Calculated properties

* YSc3As4 (space group R-3m): PET-OMAD-S (machine-learned potential) Hill shear modulus 51.56 GPa, VRH-averaged elastic modulus E 128.2 GPa, elastic constant C$_{11}$ 147.4 GPa, elastic constant C$_{12}$ 42.67 GPa, elastic constant C$_{13}$ 58.38 GPa, elastic constant C$_{33}$ 133.4 GPa
* TiWO$_{5}$ (space group Pmn2$_{1}$): PET-OMAD-S (machine-learned potential) Hill shear modulus 51.17 GPa, VRH-averaged elastic modulus E 137.7 GPa, Poisson's ratio ν$_{H}$ in the Hill approximation 0.345, polycrystalline P-wave velocity 6.190 km/s, polycrystalline transverse sound velocity 3.008 km/s, Debye temperature derived from elastic moduli 427.1 K
* La$_{2}$CuSi (space group P4/mmm): MACE-MPA-0 (machine-learned potential) Hill shear modulus 7.30 GPa, VRH-averaged elastic modulus E 20.81 GPa, elastic constant C$_{11}$ 45.89 GPa, elastic constant C$_{12}$ 45.20 GPa, elastic constant C$_{13}$ 46.60 GPa, elastic constant C$_{33}$ 67.63 GPa
* SnSiO4 (space group F-43m): PET-OMat-S (machine-learned potential) Hill shear modulus 22.02 GPa, VRH-averaged elastic modulus E 61.77 GPa, elastic constant C$_{11}$ 120.3 GPa, elastic constant C$_{12}$ 98.63 GPa, elastic constant C$_{44}$ 35.21 GPa
* Hg$_{2}$SSe (space group P3m1): PET-OMAD-S (machine-learned potential) Hill shear modulus 13.74 GPa, VRH-averaged elastic modulus E 37.98 GPa, elastic constant C$_{11}$ 71.96 GPa, elastic constant C$_{12}$ 47.32 GPa, elastic constant C$_{13}$ 39.33 GPa, elastic constant C$_{33}$ 85.44 GPa
* Ti$_{8}$Si$_{7}$Ge (space group P2/m): PET-OMAD-S (machine-learned potential) (remark: doubtful) Hill shear modulus 50.69 GPa, VRH-averaged elastic modulus E 134.7 GPa, Poisson's ratio ν$_{H}$ in the Hill approximation 0.329, polycrystalline P-wave velocity 6.479 km/s, polycrystalline transverse sound velocity 3.270 km/s, Debye temperature derived from elastic moduli 449.9 K
* NbOSe (space group Cmmm): SevenNet-0 (machine-learned potential) Hill shear modulus 45.67 GPa, VRH-averaged elastic modulus E 122.4 GPa
* Hf2VCN2 (space group P3m1): PET-OMAD-S (machine-learned potential) Hill shear modulus 157.6 GPa, VRH-averaged elastic modulus E 390.6 GPa, elastic constant C$_{11}$ 447.6 GPa, elastic constant C$_{12}$ 138.6 GPa, elastic constant C$_{13}$ 164.8 GPa, elastic constant C$_{33}$ 412.9 GPa